First-principles data

At the AM05 level, CsTaF6 (space group R-3m) (remark: doubtful: it includes the strain energy of another functional's geometry) shows a heat of formation of -3.3 eV/atom.
According to r2SCAN+rVV10, CdZn3S2Se2 (space group Pmm2, No. 25) (remark: doubtful: it includes the strain energy of another functional's geometry) has a heat of formation of -0.9 eV/atom.